Simulation summary

In₈SSe₄Te₃ [Pm, no. 6] by optPBE-vdW -> calculated widest gap in the density of states around EF 0.335 eV, calculated energy separation between the highest filled and lowest empty states 0.335 eV
Ba₃NiO₄ [R3̄c, no. 167], substitutional Na impurity at the Ba site (Na_Ba), 1-in-12 replacement by r²SCAN+rVV10 -> calculated widest gap in the density of states around EF 0.776 eV, calculated energy separation between the highest filled and lowest empty states 0.000 eV